According to harmonic transition-state theory on optB88-vdW//rev-vdW-DF2, the AlH(CH₃)₂* → Al(CH₃)₂* + H* step on Al/Ni-terminated NiAl(110) carrying 1.2 preadsorbed 1,4-diisopropyl-1,4-diazabutadiene (iPr-dad) ligands per nm² (1.64 nm² cell, iPr-dad: 1,4-diisopropyl-1,4-diazabutadiene) (remark: the same calculation in rev-vdW-DF2 missed its lab check on clean surfaces' barriers) has a log10 of the forward rate constant in s⁻¹ at 200 °C of 12.1, a log10 of the forward rate constant in s⁻¹ at 300 °C of 12.3, a log10 of the forward rate constant in s⁻¹ at 400 °C of 12.4, a log10(k_rev/s⁻¹) at 300 °C, per site at unit coverages of 11.4 and a log10 of the unblocked reaction probability per gas-surface encounter at 300 °C (no blocking by the layer) of 0.0. According to r2SCAN, an O atom (bonded to 4 In; 1.98 Å from the defect) at an O vacancy holding one H (charge -1; as H on metal; the missing O was bonded to 3 In; nearest metals In at 1.7 Å, In at 2.0 Å, In at 2.3 Å, In at 2.9 Å and Zn at 3.4 Å) in amorphous In-Zn oxide (In:Zn = 5:1) (remark: not checked against measurements; a learned potential made the glass; the structure isn't a minimum in HSE06; it may ionize in a larger cell; metals trap two of the electrons, and in HSE06 such forms are almost never as stable as charge +1; without the cell's charged background, about 0.2 eV higher per unit of positive charge; with the core hole its sign may differ) has a ΔE_B(O 1s, initial state) with respect to the pristine-film O average of -0.07 eV and an initial-state O 1s core-level shift (CLS) from the same atom's binding energy in the pristine structure of -0.13 eV. At the r2SCAN level, an O atom (bonded to 2 Ga and 1 Zn; 3.64 Å from the defect) at interstitial H (charge -1; as a hydroxyl; nearest metals Ga at 2.4 Å, Ga at 2.7 Å, Ga at 2.7 Å, In at 2.7 Å and In at 2.8 Å) in a-InGaZnO (In:Ga:Zn = 1:3:2) (remark: such values missed their lab check; a learned potential made the glass; metals trap two of the electrons, and in HSE06 such forms are almost never as stable as charge +1) shows a ¹⁷O NMR quadrupolar coupling parameter C_Q of 4.49 MHz and a η (EFG) of 0.60. According to harmonic transition-state theory on rev-vdW-DF2, the reaction Co(tmeda)Cl2* → Co(CH3N(CH2)CH2CH2N(CH3)CH3)Cl2* + H* on Si-terminated CoSi2(111) precovered with 8.1 H per nm² (1.49 nm² cell, tmeda: tetramethylethylenediamine) (remark: this method missed its lab check on clean surfaces' barriers; the layer has a lower arrangement that the search missed; the barrier may be far too high, as the path may not begin at the reactant's lowest pose; may be too fast, as any rise to the separated fragments isn't counted) has a log10 of the unblocked reaction probability per gas-surface encounter at 300 °C (no blocking by the layer) of -4.1.